| crystal | case | theory | remark | transition-state level, with the zero of energy at the separated reactants [eV] | activation barrier from the adsorbed state [eV] |
|---|---|---|---|---|---|
| methylated a-SiO2 (SiOCH model) with 2.8 Si-CH3 and 1.4 OH per nm² | reaction O-[C3H9Si]* + RuCp2 → O-Ru(C5H5)* + [C3H9Si]C5H5 (RuCp2 = bis(cyclopentadienyl)ruthenium) at a full inhibitor layer of (dimethylamino)trimethylsilane (bound by SiMe3(NMe2) + H* → SiC3H9* + C2H7N; 0.7 per nm²), 1.45 nm² periodic slab model | HSE06-D3(BJ)//r2SCAN+rVV10 | not checked against measurements; a higher saddle may lie on the way; from a constrained structure, not a true saddle; one patch of a glass that a learned potential made; the slab may have a lower form | 3.16 | 3.87 |